Calculated properties

aqueous [TaO(C6H4O2)(OH)2(H2O)]⁻, distorted octahedral, singlet, ligand bound by 2 phenolic O; ligand, in any protonation state: catecholate by ωB97M-V/SMD//B3LYP-D4 with no outer waters → Wiberg bond order from Ta to the ligand's phenolic O 0.57, Wiberg bond order between Ta and the oxo ligand 1.64, Wiberg index W_Ta–OH 0.79, WBI(Ta–OH₂) 0.17